Computed values

Compound; Theory; Remark; d_min(adatom–Mo) at the lowest-energy adsorption site [Å]; Adatom height at the lowest-energy site, relative to the outermost atom of the clean surface [Å]; Bader charge at the preferred adsorption site [e]; Hirshfeld spin moment (absolute value) of the adsorbed atom at its global-minimum adsorption site [μ_B]
isolated Co adatom on Mo(110) with 25% Zn in the top layer; r2SCAN+rVV10; the added element's arrangement is assumed; 2.38; 1.52; -0.27; 1.93